Mn2Fe2Pd3Ni [F222]
functional: DFT-r2SCAN
remark: doubtful: the cell and its end members may not have kept one structure
mixing enthalpy with respect to I4/mmm Mn4Pd3Ni and I4/mmm Fe4Pd3Ni: 53.43 meV per atom

monoclinic Mn7FePd6Ni2 [C2]
functional: DFT-PBEsol
remark: not the ground state; doubtful: the cell and its end members may not have kept one structure
mixing enthalpy with respect to I4/mmm Mn4Pd3Ni and I4/mmm Fe4Pd3Ni: 18.60 meV per atom